First-principles data

Within HSEsol, a neutral B vacancy (8-fold site) in ScRh3B4 in P63/m (32-atom cell) is found to have an electronic DOS in a window of about ±0.4 eV centered on the Fermi energy of 0.198 states/eV per atom.
Within DFT-r2SCAN, ordered Hf2.5Ti0.5MoN4 in P2/m is found to have a V/N of 11.0 A^3/atom.
A neutral Ga vacancy (site 3 of 4) in Ga2Al2N3As in P1 (32-atom cell, from the pure elements) was studied in DFT-r2SCAN, where its E_form equals 0.35 eV.
ordered SrMg0.25Zn0.75 in Pmm2 was studied in DFT-r2SCAN, where its a-axis length equals 4.698 angstrom, its b lattice parameter equals 4.778 angstrom and its c-axis length equals 11.91 angstrom.
Within DFT-r2SCAN, the (100) surface of D022 TaNi3 in I4/mmm (7.2 Å film) is found to have a surface energy σ of 3.02 J m-2.
Within mBJ, AlGa2PAs2 in Imm2 (under -1% of biaxial strain in the (010) plane ({100} on the underlying tetragonal axes)) is found to have a calculated largest gap near EF of 2.037 eV and a calculated occupied-unoccupied gap of 2.037 eV.
Co2Ta in Cmcm was studied in DFT-PBEsol, where its a-axis length equals 4.697 angstrom, its b lattice parameter equals 8.136 angstrom, its c-axis length equals 7.662 angstrom, its density equals 13.56 g/cm³, its nearest-neighbor distance averaged over all atoms equals 2.472 angstrom and its average nearest-neighbor distance around Ta (CN = 16) equals 2.783 angstrom. When Co2Ta (α, MgZn2 type, P63/mmc) is measured, the density is 12.73 g/cm³ (X-ray density, X-ray diffraction).
Within DFT-PBEsol, a neutral vacancy on the Co sublattice (12-fold site) in Co7Zr4Ge3Si3 in R3m (34-atom cell) (remark: doubtful: the average over energy may be far from the value at the Fermi level itself, and can even change the other way) is found to have an electronic DOS in a window of about ±0.4 eV centered on the Fermi energy of 0.527 states/eV per atom.
Within r²SCAN+D3(BJ)-ATM, Li2ZnGeS4 in Pc is found to have a calculated largest gap near EF of 3.177 eV and a calculated occupied-unoccupied gap of 3.177 eV. When it is measured, the band gap is 3.49 eV (β, monoclinic).
Within MS1, neutral O in an interstitial position in Cr3Cu2SbSe8 in R-3m (28-atom cell) is found to have an electronic DOS in a window of about ±0.4 eV centered on the Fermi energy of 0.246 states/eV per atom, a DOS spin polarization near EF of 17.18 %, a net magnetic moment of the simulation cell (spin only) of 16.98 μB and a max. atomic spin moment ms of 2.924 μB.
A Te-on-Br substitution (site 1 of 3) in sodium tetrabromogallate in Pnma (1 in 16) was studied in DFT-PBEsol, where its net magnetic moment of the simulation cell (spin only) equals 1 μB and its max. atomic spin moment ms equals 0.435 μB.
Within DFT-r2SCAN, a neutral vacancy on the Zr sublattice in TaZrK2O6 in Fm-3m (40-atom cell, from the pure elements) is found to have an E_form of 19.42 eV.
Within DFT-HSE06, Y substituting for Nb in A15 Nb3Sn in Pm-3n (1 in 24) is found to have a substitutional energy of 0.98 eV.
Cu5Pd4 in I4/mmm was studied in EAM (force field), where its bulk modulus K equals 145 GPa.
lithium peroxide (110) in Pnma (7.9 Å film) was studied in DFT (LDA) (remark: doubtful: it includes the strain energy of another functional's geometry), where its surface energy σ equals 1.06 J m-2.
The (010) surface of Mg6S5Se in C2/m (11.1 Å film) was studied in r²SCAN+D3(BJ), where its CBM depth below vacuum equals 3.01 eV.